Computed values

- diamond cubic Si (Fd-3m), Te on Si's site next to a vacancy of Si, charge +1, spin 1/2, about Cs symmetry, nucleus: Si with 4 Si at 2.35 to 2.36 Å, 5.9 Å from the atom with the most spin: PBEsol on HSE06 geometries (remark: the isotropic part lacks core polarization) ²⁹Si a_iso -11.8 MHz, ²⁹Si anisotropic HFCC A_aniso (A∥ = A_iso + 2A_aniso) -1.69 MHz
- breakdown of Al(CH3)Br already adsorbed on molybdenum (110) into AlBr* and CH3*: harmonic transition-state theory on rev-vdW-DF2 (remark: this method missed its lab check on barriers; a bond is so stretched that an adsorbate may be little more than its pieces; the barrier may be far too high, as the path may not begin at the reactant's lowest pose; no saddle, as the path falls straight to the products) 200 °C forward rate constant, log10(k/s⁻¹) 3.8, 300 °C forward rate constant, log10(k/s⁻¹) 5.2, 400 °C forward rate constant, log10(k/s⁻¹) 6.1
- adsorbate-free Ru(0001), S atom (in C6H13S; bonded to C, and to 3 Ru of the surface) of reacted HexSH (split into C6H13S (on Ru) and H (on Ru)), θ = 0.99 nm⁻²: r²SCAN on r²SCAN+rVV10 geometries (remark: other products may be lower) S Bader charge (ground state) -0.34 e, atoms-in-molecules (AIM) charge on S with the core vacancy present and its charge counted -0.36 e, increase in the adsorbate's Bader electron population with the core hole (an overestimate of the charge transfer) 0.89
- interstitial Rb in amorphous Al2O3, EF − E_VBM = Eg/2: HSE06 on r²SCAN geometries (remark: not checked against measurements; a learned potential made the glass) energetically favored charge state 1 e
- B-substituted Al0.75Sc0.25N in the layered hexagonal phase, kept flat, with B at 4.17% cation-site occupancy, unstressed, disorder represented by a single Al34Sc12B2N48 quasirandom cell: PBEsol (remark: not checked against measurements) energy above the wurtzite phase 96.2 meV per formula unit
- In2O3 in the Ia-3 structure with 1.56% substitution of In by Ga (4.8×10²⁰ cm⁻³), charge-neutral periodic doping, site bonded to 6 oxygen atoms, cell fixed to the undoped r2SCAN lattice, dopant site symmetry -3, no spin-orbit interaction: r2SCAN (remark: not checked against measurements; another form is close in energy, and other methods may prefer it) calculated gap between occupied and unoccupied bands of the doped supercell at the sampled k-points 1.632 eV
- bare C54-TiSi2(001), reaction [C4H9S]* + Ru(tmm)(CO)3 → [C4H9S]Ru(tmm)(CO)2* + CO (Ru(tmm)(CO)3 = tricarbonyl(trimethylenemethane)ruthenium) at a full inhibitor layer of butanethiol (bound by BuSH → C4H9S* + H*; 5.1 per nm²), 1.57 nm² cell: optB88-vdW//r²SCAN+rVV10 (remark: not checked against measurements; a structure isn't fully relaxed; from a constrained structure, not a true saddle; the slab has a lower form) transition-state energy relative to the separated reactants 3.98 eV, barrier height measured from the adsorbed state 4.54 eV
- gaseous HfF4(NMe3), name: tetrafluoro(trimethylamine)hafnium: r²SCAN-D4//ωB97X-D3(BJ) (remark: not checked against measurements; the ion is at best metastable) VDE of the anion 1.41 eV